{"formula": "the aqueous cleavage of the Si-Si bond of Si(SiH3)2(OH)-SiH3 (a cluster model of silicon) by water (helped by ethylenediamine)", "case": "3 further explicit waters, etchant at 1 mol/L, associative path", "xc": "ωB97M-V/SMD//B3LYP-D4", "remark": "this method missed its lab check", "electronic energy of the product complex relative to the separated reactants [kJ/mol]": -134.2}
{"formula": "the aqueous cleavage of the V-O bond of VO(OH)2-OVO(OH)2 (a cluster model of V2O5) by F⁻", "case": "3 further explicit waters, etchant at 1 mol/L, a path on which the metal first binds the new group", "xc": "ωB97M-V/SMD//B3LYP-D4", "remark": "this method missed its lab check; includes the metal's uptake of water; the metal may hold too few waters; forms with a further bridge, which can be much lower, were left out", "electronic energy of the product complex relative to the separated reactants [kJ/mol]": -79.9}